Simulation summary

According to MACE-MPA-0 (machine-learned potential), Ca2CuNiIn4 (space group Amm2) has a minimum optical phonon frequency ω_min at the Γ point (imaginary modes negative) of 63.77 1/cm.
According to CHGNet 0.3.0 (machine-learned potential), In4N2PSb (space group P3m1) (biaxially strained by -1% in the (0001) plane) (remark: doubtful: it relaxed to a cell whose proportions differ from the given one's by over 8%) has a volume of 21.8 Å3/atom.
At the hybrid DFT (HSE06) level, AlBIr4Tl4 (space group C2/m) shows a DOS near EF (about ±0.2 eV) of 0.298 states/eV per atom.
According to DFT (r2SCAN), BeCd2MgTe4 (space group P-42m) has an average ε∞ of 6.708, a direction-averaged n(0) of 2.590 and a double refraction (ne − no) of 0.025.
At the hybrid DFT (HSE06) level, AlAs3Ga3Sb (space group Pmm2) (remark: doubtful) shows a conduction-band effective mass of 0.08 m₀.
At the DFT (r2SCAN) level, CsH6IrPb (space group P3m1) (fixed RbPbIrH6 cell) shows a minimum optical phonon frequency ω_min at the Γ point (imaginary modes negative) of 49.38 1/cm, an average ε∞ of 4.949, a direction-averaged n(0) of 2.225 and a double refraction (ne − no) of -0.440.
According to hybrid DFT (HSE06), AlGaNSb (space group R3m) has a DOS near EF (about ±0.2 eV) of 0.186 states/eV per atom.
According to DFT-PBEsol, AsAuO2 (space group P21/m) (biaxially strained by -1.6% in the (001) plane) has an E(ε) − E(0) of 1.570 meV per atom and an average in-plane stress (σxx + σyy)/2 (tensile > 0) of -1.128 GPa.